Simulation summary

Calculations on GaB₂NSb₂ (P3m1) with GGA-PBEsol yield a single-crystal elastic constant C33 of 244.3 GPa, a single-crystal elastic constant C44 of 55.69 GPa, an isotropic Poisson ratio (VRH) of 0.234, a v_L (polycrystal) of 5.665 km/s, a S-wave velocity of the polycrystalline material of 3.338 km/s and a θ_D from elastic constants of 435.8 K.

With GGA-PBEsol, we obtain for AlSiP (R3m) a single-crystal elastic constant C33 of 183.2 GPa, a single-crystal elastic constant C44 of 39.73 GPa, an isotropic Poisson ratio (VRH) of 0.264, a hardness (Vickers, empirical estimate) of 7.399 GPa, a v_L (polycrystal) of 8.090 km/s and a S-wave velocity of the polycrystalline material of 4.584 km/s.

Calculations on AuCu₂SiS₄ (I-42m) with GGA-PBEsol yield a single-crystal elastic constant C33 of 110.6 GPa, a single-crystal elastic constant C44 of 35.95 GPa, an isotropic Poisson ratio (VRH) of 0.365, a v_L (polycrystal) of 4.853 km/s, a S-wave velocity of the polycrystalline material of 2.234 km/s and a θ_D from elastic constants of 285.5 K.

Calculations on PdCo3GeSi3 (R3) with GGA-PBEsol yield a single-crystal elastic constant C33 of 334.9 GPa, a single-crystal elastic constant C44 of 81.69 GPa, an isotropic Poisson ratio (VRH) of 0.319, a v_L (polycrystal) of 6.375 km/s, a S-wave velocity of the polycrystalline material of 3.285 km/s and a θ_D from elastic constants of 482.2 K.

With GGA-PBEsol, we obtain for RuCuZn (P4/nmm) a single-crystal elastic constant C33 of 182.5 GPa, a single-crystal elastic constant C44 of 114.3 GPa, an isotropic Poisson ratio (VRH) of 0.302, a v_L (polycrystal) of 5.346 km/s, a S-wave velocity of the polycrystalline material of 2.849 km/s and a θ_D from elastic constants of 406.0 K.

Calculations on Pd₂Cu₃In₃ (P-62m) with HSE yield a single-crystal elastic constant C33 of 132.1 GPa, a single-crystal elastic constant C44 of 67.26 GPa, an isotropic Poisson ratio (VRH) of 0.339, a v_L (polycrystal) of 4.140 km/s, a S-wave velocity of the polycrystalline material of 2.044 km/s and a θ_D from elastic constants of 266.5 K.

With HSE, we obtain for SrLa₂AlO (P4/mmm) a single-crystal elastic constant C33 of 103.9 GPa, a single-crystal elastic constant C44 of 42.22 GPa, an isotropic Poisson ratio (VRH) of 0.225, a v_L (polycrystal) of 4.742 km/s, a S-wave velocity of the polycrystalline material of 2.826 km/s and a θ_D from elastic constants of 314.4 K.

Calculations on ScAlN2 (P-3m1) with GGA-PBEsol yield a single-crystal elastic constant C33 of 531.1 GPa, a single-crystal elastic constant C44 of 161.5 GPa, an isotropic Poisson ratio (VRH) of 0.207, a v_L (polycrystal) of 10.36 km/s, a S-wave velocity of the polycrystalline material of 6.293 km/s and a θ_D from elastic constants of 968.7 K.

With HSE, we obtain for YTiB₄ (P6/mmm) a single-crystal elastic constant C33 of 435.0 GPa, a single-crystal elastic constant C44 of 220.6 GPa, an isotropic Poisson ratio (VRH) of 0.108, a v_L (polycrystal) of 10.21 km/s, a S-wave velocity of the polycrystalline material of 6.771 km/s and a θ_D from elastic constants of 1022 K.

With GGA-PBEsol, we obtain for MoPt₅ (P-62m) a single-crystal elastic constant C33 of 449.8 GPa, a single-crystal elastic constant C44 of 43.22 GPa, an intraband plasma frequency ω_p (isotropic average) of 3.960 eV, a Drude plasma frequency for light polarized in the basal plane of 4.359 eV, an intraband plasma energy for polarisation parallel to the c axis of 3.008 eV and a direction-averaged ρλ of 9.460 10⁻¹⁶ Ω m².

With GGA-PBEsol, we obtain for KNa2YCl6 (R3) a single-crystal elastic constant C33 of 25.88 GPa, a single-crystal elastic constant C44 of 8.42 GPa, an isotropic Poisson ratio (VRH) of 0.331, a v_L (polycrystal) of 3.491 km/s, a S-wave velocity of the polycrystalline material of 1.756 km/s and a θ_D from elastic constants of 193.4 K.

Calculations on Ti3RePt2 (P4/mmm) with GGA-PBEsol yield a single-crystal elastic constant C33 of 332.1 GPa, a single-crystal elastic constant C44 of 80.13 GPa, an isotropic Poisson ratio (VRH) of 0.358, a v_L (polycrystal) of 4.880 km/s, a S-wave velocity of the polycrystalline material of 2.296 km/s and a θ_D from elastic constants of 311.3 K.

Calculations on GaGeO₃ (P-31m) with GGA-PBEsol yield a single-crystal elastic constant C33 of 171.6 GPa, a single-crystal elastic constant C44 of 35.38 GPa, an isotropic Poisson ratio (VRH) of 0.304, a v_L (polycrystal) of 6.427 km/s, a S-wave velocity of the polycrystalline material of 3.410 km/s and a θ_D from elastic constants of 486.4 K.

With DFT-LDA, we obtain for CuTlTe₂ (I-42d) a single-crystal elastic constant C33 of 62.82 GPa, a single-crystal elastic constant C44 of 23.33 GPa, an isotropic Poisson ratio (VRH) of 0.346, a v_L (polycrystal) of 3.161 km/s, a S-wave velocity of the polycrystalline material of 1.532 km/s and a θ_D from elastic constants of 164.3 K.

Calculations on FeAlGe (P4/nmm) with GGA-PBEsol yield a single-crystal elastic constant C33 of 291.3 GPa, a single-crystal elastic constant C44 of 61.28 GPa, an isotropic Poisson ratio (VRH) of 0.269, a v_L (polycrystal) of 6.333 km/s, a S-wave velocity of the polycrystalline material of 3.562 km/s and a θ_D from elastic constants of 489.9 K.

With GGA-PBEsol, we obtain for CaZnO2 (P4/mmm) a single-crystal elastic constant C33 of 184.6 GPa, a single-crystal elastic constant C44 of 21.67 GPa, an isotropic Poisson ratio (VRH) of 0.308, a v_L (polycrystal) of 6.324 km/s, a S-wave velocity of the polycrystalline material of 3.333 km/s and a θ_D from elastic constants of 483.3 K.

With GGA-PBEsol, we obtain for YCu₄Ga₂ (I4/mmm) a single-crystal elastic constant C33 of 234.1 GPa, a single-crystal elastic constant C44 of 42.90 GPa, an isotropic Poisson ratio (VRH) of 0.318, a v_L (polycrystal) of 4.852 km/s, a S-wave velocity of the polycrystalline material of 2.506 km/s and a θ_D from elastic constants of 343.5 K.

Calculations on BeNaAgSiSe₄ (I-4) with GGA-PBEsol yield a single-crystal elastic constant C33 of 45.06 GPa, a single-crystal elastic constant C44 of 18.92 GPa, a maximum zone-centre phonon frequency ω_max of the modelled cell of 501.3 cm-1, an isotropic Poisson ratio (VRH) of 0.381, a v_L (polycrystal) of 3.825 km/s and a S-wave velocity of the polycrystalline material of 1.677 km/s.

Calculations on ZrPd₃Si₂ (P6/mmm) with HSE yield a single-crystal elastic constant C33 of 316.4 GPa, a single-crystal elastic constant C44 of 62.66 GPa, an isotropic Poisson ratio (VRH) of 0.359, a v_L (polycrystal) of 5.463 km/s, a S-wave velocity of the polycrystalline material of 2.560 km/s and a θ_D from elastic constants of 341.1 K.

With GGA-PBEsol, we obtain for InB₂P₂Sb (P3m1) a single-crystal elastic constant C33 of 231.1 GPa, a single-crystal elastic constant C44 of 47.41 GPa, an isotropic Poisson ratio (VRH) of 0.278, a hardness (Vickers, empirical estimate) of 7.147 GPa, a v_L (polycrystal) of 5.575 km/s and a S-wave velocity of the polycrystalline material of 3.091 km/s.

Calculations on InGeSb (P6₃mc) with HSE yield a single-crystal elastic constant C33 of 47.62 GPa, a single-crystal elastic constant C44 of 26.75 GPa, an isotropic Poisson ratio (VRH) of 0.239, a v_L (polycrystal) of 3.082 km/s, a S-wave velocity of the polycrystalline material of 1.804 km/s and a θ_D from elastic constants of 199.0 K.

Calculations on BaMg₂Au₂ (I4/mmm) with HSE12s yield a single-crystal elastic constant C33 of 65.46 GPa, a single-crystal elastic constant C44 of 21.11 GPa, an isotropic Poisson ratio (VRH) of 0.310, a v_L (polycrystal) of 3.065 km/s, a S-wave velocity of the polycrystalline material of 1.609 km/s and a θ_D from elastic constants of 181.4 K.

Calculations on La3In2Al (P-3m1) with GGA-PBEsol yield a single-crystal elastic constant C33 of 113.3 GPa, a single-crystal elastic constant C44 of 21.14 GPa, an intraband plasma frequency ω_p (isotropic average) of 3.069 eV, a Drude plasma frequency for light polarized in the basal plane of 3.062 eV, an intraband plasma energy for polarisation parallel to the c axis of 3.083 eV and a direction-averaged ρλ of 31.32 10⁻¹⁶ Ω m².

Calculations on CaBe₃ (P6₃/mmc) with GGA-PBEsol yield a single-crystal elastic constant C33 of 175.2 GPa, a single-crystal elastic constant C44 of 42.92 GPa, a maximum zone-centre phonon frequency ω_max of the modelled cell of 648.5 cm-1, a v_L (polycrystal) of 7.570 km/s, a S-wave velocity of the polycrystalline material of 4.456 km/s and a θ_D from elastic constants of 589.6 K.

With HSE12, we obtain for HfNb₄ (R-3m) a single-crystal elastic constant C33 of 196.5 GPa, a single-crystal elastic constant C44 of 41.93 GPa, an isotropic Poisson ratio (VRH) of 0.395, a v_L (polycrystal) of 4.607 km/s, a S-wave velocity of the polycrystalline material of 1.923 km/s and a θ_D from elastic constants of 243.9 K.

With GGA-PBEsol, we obtain for InGa₄As₂Sb₃ (R3m) a single-crystal elastic constant C33 of 110.9 GPa, a single-crystal elastic constant C44 of 27.73 GPa, an isotropic Poisson ratio (VRH) of 0.264, a hardness (Vickers, empirical estimate) of 4.661 GPa, a v_L (polycrystal) of 4.169 km/s and a S-wave velocity of the polycrystalline material of 2.362 km/s.

Calculations on Sc₂TiN₃ (I4/mmm) with GGA-PBEsol yield a single-crystal elastic constant C33 of 500.1 GPa, a single-crystal elastic constant C44 of 180.8 GPa, an isotropic Poisson ratio (VRH) of 0.191, a v_L (polycrystal) of 10.07 km/s, a S-wave velocity of the polycrystalline material of 6.223 km/s and a θ_D from elastic constants of 935.1 K.

With GGA-PBEsol, we obtain for ScCu₂Ga₄ (R-3m) a single-crystal elastic constant C33 of 143.3 GPa, a single-crystal elastic constant C44 of 35.39 GPa, an isotropic Poisson ratio (VRH) of 0.312, a v_L (polycrystal) of 4.777 km/s, a S-wave velocity of the polycrystalline material of 2.497 km/s and a θ_D from elastic constants of 333.7 K.

Calculations on CaPd₃Ge (P4mm) with GGA-PBEsol yield a single-crystal elastic constant C33 of 193.3 GPa, a single-crystal elastic constant C44 of 38.97 GPa, an intraband plasma frequency ω_p (isotropic average) of 4.482 eV, a Drude plasma frequency for light polarized in the basal plane of 4.161 eV, an intraband plasma energy for polarisation parallel to the c axis of 5.064 eV and a direction-averaged ρλ of 19.26 10⁻¹⁶ Ω m².

Calculations on Mg2Zr2Ag (I4/mmm) with GGA-PBEsol yield a single-crystal elastic constant C33 of 110.0 GPa, a single-crystal elastic constant C44 of 54.26 GPa, an isotropic Poisson ratio (VRH) of 0.291, a v_L (polycrystal) of 4.632 km/s, a S-wave velocity of the polycrystalline material of 2.513 km/s and a θ_D from elastic constants of 305.2 K.

Calculations on HfZrTiTe6 (P312) with HSE06+D3(BJ) yield a single-crystal elastic constant C33 of 70.56 GPa, a single-crystal elastic constant C44 of 29.49 GPa and an isotropic Poisson ratio (VRH) of 0.180.

With GGA-PBEsol, we obtain for Cs3LiMoWO8 (P3m1) a single-crystal elastic constant C33 of 34.16 GPa, a single-crystal elastic constant C44 of 3.52 GPa, an isotropic Poisson ratio (VRH) of 0.335, a v_L (polycrystal) of 2.518 km/s, a S-wave velocity of the polycrystalline material of 1.254 km/s and a θ_D from elastic constants of 153.9 K.